First-principles data

DFT (PBE) run on WMoSi4 (Cmmm), (100) surface, 9.1 Å film finished: density of states within about 0.2 eV of the Fermi level = 0.479 states/eV per atom
DFT (PBEsol) run on Li2MnCoAs2 (P-4m2), (001) surface, 18.7 Å film (remark: doubtful) finished: density of states within about 0.2 eV of the Fermi level = 0.591 states/eV per atom, spin polarisation near the Fermi level = -14.01 %, largest spin moment on one atom = 2.382 μB
DFT (r2SCAN) run on Mo2N (R-3m), (11-20) surface, 7.3 Å film finished: density of states within about 0.2 eV of the Fermi level = 0.807 states/eV per atom
DFT (PBEsol) run on (110) full-Heusler MnNi2Ge surface, 8.1 Å film finished: density of states within about 0.2 eV of the Fermi level = 0.631 states/eV per atom, spin polarisation near the Fermi level = -20.41 %, largest spin moment on one atom = 3.633 μB
DFT (PBE) run on HfZr2CN2 (Immm) finished: density of states within about 0.2 eV of the Fermi level = 0.273 states/eV per atom
DFT (PBE) run on (110) Fe2PtPd surface (Pmmm), 4.3 Å film finished: density of states within about 0.2 eV of the Fermi level = 0.861 states/eV per atom, spin polarisation near the Fermi level = -65.08 %, largest spin moment on one atom = 2.984 μB
revPBE run on (110) rock-salt ScBi surface, 8.4 Å film finished: density of states within about 0.2 eV of the Fermi level = 0.388 states/eV per atom
DFT (PBE) run on (010) MnIrSi surface (Pnma), 5.8 Å film finished: density of states within about 0.2 eV of the Fermi level = 0.676 states/eV per atom, spin polarisation near the Fermi level = -33.55 %, largest spin moment on one atom = 3.562 μB